AsAu$_2$La$_2$Sn (P-6m2, hexagonal) | PET-MAD-S 1.6 (machine-learned potential) | volume 25.4 Å³/atom
NTi(001) slab, 14.7 Å thin film | PBE | density of states within about 0.2 eV of the Fermi level 0.450 states/eV per atom
ordered Mg$_{0.25}$Zn$_{0.75}$S (P3m1, trigonal), neutral magnesium vacancy (V$_{\mathrm{Mg}}$), 32 atoms per supercell | PBEsol | mean outward shift of the defect site's first shell of neighbours -0.106 Å | largest shift of a host atom 0.122 Å
In2Al2AsPBi2 (Cmm2) | PBE (remark: doubtful: it includes the strain energy of another functional's geometry) | energy of mixing from InAlAsBi and InAlPBi in the Pmm2 structure 0.606 meV/atom
ordered SnSe$_{0.25}$S$_{1.75}$ (P3m1, trigonal) | MACE-MPA-0+D3(BJ) (machine-learned potential) | volume 22.6 Å³/atom
LaRhO3 (Pnma), (001) surface, 10.9 Å film | r²SCAN | electron affinity 3.97 eV
BiSbSe$_2$Te (R3m, rhombohedral), phosphorus substitutional on tellurium (P$_{\mathrm{Te}}$), site fraction 1/7 | r²SCAN+D3(BJ) | lattice constant a 4.141 Å | lattice constant c 29.80 Å | mean distance from the doped site to its 6 nearest neighbours 3.018 Å | change in volume per atom -1.138 %
Al$_3$Nb, film with its surfaces parallel to the (100) planes, thickness ≈ 8 Å, W substituted for the outermost Al | PBEsol | density of states within about 0.2 eV of the Fermi level 0.752 states/eV per atom